Simulation summary

Q: What does r2SCAN+rVV10 give for monolayer ZrSe2 on IrO2(110)?
A: The unrelaxed work of adhesion is 0.412 J m-2, the vertical distance between the monolayer and the surface is 2.21 Å, the WF of the contact is 5.98 eV and the change in vacuum level upon adsorption of the 2D material is -0.378 eV.

Q: What does r2SCAN+rVV10 give for a ThIr$_5$(0001) [P6/mmm]/MgPSe$_3$(0001) [R$\bar{3}$] junction (remark: this method failed a lab check: work of separation)?
A: The work per unit area to separate the interface into two free surfaces is 2.00 J m-2.